Computed values

According to PBEsol, Ge₇Si₅ (C2, No. 5) has a bulk modulus of 79 GPa.
According to PBEsol0, a neutral Se-on-Pb antisite (next to 3 S and 3 Se) in Pb3SSeTe (P3m1) (24-atom cell) has a calculated widest gap near the Fermi level of 1.706 eV and a calculated gap between filled and empty levels of 1.706 eV.
At the PBE level, GaBAs₂ (P4̄m2, No. 115) shows a lattice constant a of 3.696 Å and a lattice constant c of 5.443 Å.
According to rev-vdW-DF2, ThGeSe (I4/mmm, No. 139) (remark: doubtful) has a density of states within about 0.4 eV of the Fermi level of 0.214 states/eV per atom.
At the PBE+D3(BJ) level, an isolated sheet of ordered GaSe₀.₅S₀.₅ (P3m1, No. 156) (N = 2 layers) shows a mean electron effective mass of 0.18 electron masses.
At the PET-MAD-S 1.6 (machine-learned potential) level, ZnHg₂Te₂S (Cm, No. 8) shows a bulk modulus of 46 GPa.
At the PBE+D3(BJ) level, a sheet of W3MoSTe7 (Pm) (2 layers) shows a mean distance to the nearest neighbour of 2.678 Å, a height between the outermost atoms of 24.01 Å and a mean spacing of the layers of 13.41 Å.
At the PBEsol level, an aluminum-on-boron substitution (Al_B) in LaB₆ (Pm3̄m, No. 221) (doped with 4.17% aluminum) (remark: doubtful) shows a density of states within about 0.4 eV of the Fermi level of 0.139 states/eV per atom.
According to PBE, neutral aluminum on the molybdenum site (Al_Mo) in Al₁₀MoNb (R3̄, No. 148) (simulation box of 48 atoms) has a mean outward shift of the defect site's first shell of neighbours of 0.059 Å and a largest shift of a host atom of 0.101 Å.
According to PET-OMat-S (machine-learned potential), TiHfPb₂O₆ (I4mm, No. 107) has a volume of 13.7 Å³ per atom.
According to PBEsol, an oxygen-on-nitrogen substitution (O_N) in rock-salt TiN (Fm3̄m, No. 225) (substituted fraction x = 1/16) has a lattice constant a of 4.209 Å, a mean distance from the doped site to its 6 nearest neighbours of 2.200 Å and a change in volume per atom of 0.347 %.
At the PBE+D3(BJ) level, P substituting for Te (next to 3 Sc) in ScSbSeTe2 (R3m) (1 in 14) shows a substitution energy of 1.29 eV.
At the PBE level, S substituting for N (site 2 of 4) in SiGe3N4O2 (P1) (1 in 12) shows a net spin moment of the cell of 0.925 μB and a largest spin moment on one atom of 0.249 μB.
According to PET-MAD-S 1.6 (machine-learned potential), Ca2Mg4AsN3 (Cm) has a bulk modulus of 82 GPa.
According to PBE, a neutral gallium interstitial (Gaᵢ) in ordered In₀.₇₅Ga₀.₂₅N (P3m1, No. 156) (simulation box of 32 atoms) has a largest shift of a host atom of 0.191 Å.
At the SevenNet-0 (machine-learned potential) level, a neutral titanium vacancy (V_Ti) in NiTiSi₂ (P4/mmm, No. 123) (32-atom supercell, elemental reference states) (remark: doubtful: it relaxed to a cell whose proportions differ from the given one's by over 8%) shows a formation energy of 1.72 eV.
At the PBEsol level, TiFe₂PbO₆ (R3, No. 146) shows a lattice constant a of 5.256 Å and a lattice constant c of 14.03 Å.
At the LDA level, Ba2ScGaO4F2 (I4/mmm) shows a bulk modulus of 146 GPa.
At the PBE level, the (100) surface of CoPtNi (Imm2) (4.0 Å film) shows a calculated band gap of 0.00 eV.
At the LDA level, the (100) surface of orthorhombic RuB₂ (10.0 Å slab) (remark: doubtful: it includes the strain energy of another functional's geometry) shows a surface energy of 3.04 J/m².
At the r2SCAN level, a neutral oxygen vacancy (V_O) (next to 1 In and 2 Ta) in wolframite-type TaInO₄ (24-atom supercell, elemental reference states) shows a formation energy of 4.89 eV.
At the r2SCAN+D4 level, Zn₃Mg₂S₄Se (Cm, No. 8) shows a calculated widest gap near the Fermi level of 2.405 eV and a calculated gap between filled and empty levels of 2.405 eV.
According to PBEsol+SOC, the (0001) surface of hcp Ru (P63/mmc) (12.9 Å film) (remark: doubtful: it includes the strain energy of another functional's geometry) has a surface energy of 3.00 J/m².
According to LDA, the (0001) surface of Ti₃Se₄ (P6₃/m, No. 176) (8.9 Å slab) (remark: doubtful: it includes the strain energy of another functional's geometry) has a surface energy of 1.07 J/m².